## cubic AgNi4Sn (No. 216)
PBEsol+DMFT results
maximum PM-phase persistent d-shell moment: 0.180 Bohr magnetons
largest instantaneous d-electron local moment: 1.002 Bohr magnetons
quasi-particle mass in units of the bare band mass: 1.782

## Ge2Sb4STe7 (Cm), neutral Te vacancy (site 5 of 7), 42-atom cell, from the pure elements
HSE06 hybrid DFT results
remark: doubtful: it includes the strain energy of another functional's geometry
energy of formation: 0.9 eV

## CuGa4Al (I4/mcm), In substituting for Al, 1 in 4
BEEF-vdW results
remark: doubtful: it includes the strain energy of another functional's geometry
substitution energy: 0.5 eV

## ThCr2Si2-type RbCo2Se2(101) surface, 11.0-Å-thick slab
r2SCAN meta-GGA results
electronic density of states near the Fermi level (within about 0.2 eV): 0.218 states/eV per atom
spin polarisation near the Fermi level: -36.02 %
largest single-site spin moment (m_max): 2.211 Bohr magnetons